Simulation summary

Compound; Symmetry; Case; Method; Remark; Result; experiment
MnFe2Si3; Cmmm; -; PET-OMat-S (machine-learned potential); -; "G_Hill 91.24 GPa; modulus of elasticity (Hill average) 232.4 GPa; ν_H 0.274; aggregate compressional wave velocity V_P 7.478 km/s; polycrystalline shear wave velocity 4.175 km/s; θ_D^el 584.6 K"; -
Sc₂O; P3̄m1; -; vdW-DF-cx; -; theoretical bandgap energy 0.00 eV; -
HgAsP; R3m; -; GGA-PBEsol; -; "elastic tensor component C44 3.62 GPa; ν_H 0.289"; -
Cu₅Au; P2/m; -; optB86b-vdW; -; theoretical bandgap energy 0.00 eV; -
AlVO₄; Cmcm; -; r2SCAN+D3(BJ)-ATM; -; cell volume per atom 10.7 Å^3/atom; -
HfNiBi; F4̄3m; (110) biaxial strain, ε = -1.5%; WC; -; "DOS within ~0.2 eV of E_F 0.586 states/eV per atom; ⟨v_F⟩ 4.787 10⁵ m/s"; -
AgMn₂GaTe₄; I4̄2m; -; GGA-PBEsol; not the ground state; theoretical bandgap energy 0.00 eV; -
AgGaTe₂; I4̄2d; -; HSE; -; "a 6.380 angstrom; c 12.14 angstrom; density 5.817 g cm⁻³; average nearest-neighbor distance ⟨d_NN⟩ 2.682 angstrom; minimum first-shell distance around Te 2.642 angstrom; longest Te–neighbour distance in the first coordination sphere 2.799 angstrom"; a = 6.301, c = 11.96 Å (chalcopyrite, 298 K), density 6.05 g/cm³ (chalcopyrite, X-ray)